Simulation summary

## hydroxylated α-cristobalite SiO$_2$(101) (single silanols, 4.9 OH/nm²), band of the umbrella of CH3 bonded to O (3 modes per cell) at the reacting site before the step O-Hf(OMe)3* + H2S → O-Hf(OMe)2(SH)* + MeOH (earlier: Hf(OMe)4 monomer binds at O-H and loses OMe as MeOH), 1.6 nm² supercell
r²SCAN+rVV10 results
remark: not checked against measurements
infrared intensity per cell for polarization perpendicular to the surface: 0.5 km/mol

## hydroxyl-terminated bixbyite Y$_2$O$_3$(111) with 3.1 bridging OH groups per square nanometer, O atom (in C5H7O2; bonded to C, and to 2 Y of the surface) of reacted acetylacetone (enol) (split into C5H7O2 (on Y) and H (on O)), θ = 0.52 nm⁻²
r²SCAN+rVV10 results
remark: other products may be lower
interatomic distance between bonded O and C atoms: 1.27 Å
shortest O–Y bond length to the surface: 2.51 Å
maximum O–Y bond distance to the substrate: 2.72 Å
z − z(top heavy atom of the adsorbate-free surface): 0.1 Å

## clean Ir(111) single-crystal surface, ordered monolayer of the phosphonic acid C10H6F17O3P (R-PO(OH)2 → RPO3H* + ½ H2, R = 1H,1H,2H,2H-perfluorodecyl)
r²SCAN+rVV10 on rev-vdW-DF2 geometries results
remark: not checked against measurements; a thicker slab probably binds a little more strongly; a small difference, which magnifies errors
differential reaction energy per molecule from 2.24 to 2.62 molecules/nm² (negative = favorable): -2.5 eV
differential reaction energy per molecule from 2.62 to 3.14 molecules/nm² (negative = favorable): -4.3 eV

## HfZrO$_4$ (space group #7), Au on the Hf site, total magnetic moment 1 μB for q = -2 and 0 μB for q = -3
HISS + one-dimensional multiphonon theory with HSE06 coupling results
remark: it has rearranged away from the named sites; one vibration describes it poorly; depends on where the coupling is taken; such values missed their lab check badly, and real capture can be far faster
direct multiphonon electron capture cross-section at room temperature, charge state -2: 1.4e-21 cm²

## P-4m2 GaAlAs$_2$ doped with 1.4×10²¹ cm⁻³ Be (12.5% of the Ga sites), ordered alloy, periodically repeated neutral dopants, lattice constants fixed at the undoped r2SCAN values, no SOC
TASK on r²SCAN geometries results
remark: not checked against measurements
Fermi level penetration into the valence band (rigid bands of the pure host, same hole density): 0.296 eV
electronic density of states at E$_F$ from the undoped band structure, held rigid with the same number of valence band holes: 7.4e+21 per eV per cm³

## Ge(111) terminated by one H atom per outermost Ge atom, reaction Ge-H* + AlMe3 → Ge-AlMe2* + CH4 (ligand exchange on a hydrogen-ended surface), surface cell area 1.25 nm²
transition-state theory on ωB97M-V//r²SCAN+rVV10 with a CCSD(T) cluster correction results
remark: not checked against measurements
log10 of the reaction rate per free site in s⁻¹ from the gas at 1 Torr and 100 °C: -9.2
log10 of the reaction rate per free site in s⁻¹ from the gas at 1 Torr and 200 °C: -7.3
log10 of the reaction rate per free site in s⁻¹ from the gas at 1 Torr and 300 °C: -6.0
log10 of the reaction rate per free site in s⁻¹ from the gas at 1 Torr and 400 °C: -5.1
log10 of the surface reaction rate constant in s⁻¹, starting from the adsorbed state, at 100 °C: -2.8
log10 of the surface reaction rate constant in s⁻¹, starting from the adsorbed state, at 200 °C: 0.2

## beta-Ga$_2$O$_3$, Ti on the Ga site complexed with a Ga-site vacancy, charge +1, spin 1/2, on the Ga site with 4 O at a mean 1.84 Å and the Ga site with 4 O at a mean 1.84 Å, about C2 symmetry, nucleus: Ti with 6 O at 1.86 to 2.05 Å, part of the defect, 3.67 Å from the atom with the most spin
DD-PBE0 on HSE06 geometries results
remark: transition-metal guests' couplings missed their lab check; the ground state is unsure; may be spin-contaminated
A$_{iso}$(⁴⁷Ti): -4.03 MHz
⁴⁷Ti anisotropic hyperfine coupling b (A∥ = a + 2b): 0.36 MHz

## outward diffusion of N at the Si-terminated tetragonal WSi2(112) surface, the most weakly bound atom of an adsorbed layer of 4.8 N atoms/nm² (4 per cell), with the others left on the surface, from its most stable site 2.15 to 4.3 Å deep to that up to 2.15 Å deep
RPBE on rescaled rev-vdW-DF2 geometries results
remark: not checked against measurements
overall barrier height excluding zero-point energy: 0.62 eV